Calculated properties

We ran BLYP on tetragonal Zn$_{3}$FeS$_{4}$ in I-42m and found that its density of states within about 0.2 eV of the Fermi level is 0.527 states/eV per atom, its spin polarisation near the Fermi level is -99.92 % and its largest spin moment on one atom is 3.188 μB.
When V2GaB in P63/mmc (on the lattice of V2GaC) is calculated with DFT (PBEsol), the density of states within about 0.2 eV of the Fermi level is 0.319 states/eV per atom, the shear modulus (Hill average) is 125.4 GPa, the Young's modulus (Hill average) is 313.7 GPa, the elastic constant C11 is 343.5 GPa, the elastic constant C12 is 137.1 GPa and the elastic constant C13 is 144.3 GPa.
We ran mBJ on La2YIn3S6 in C2/m (remark: doubtful) and found that its electron effective mass is 3.15 electron masses.
When hexagonal PdNi$_{7}$ in P-6m2 is calculated with HISS, the magnetic moment is 0.81 μB per atom.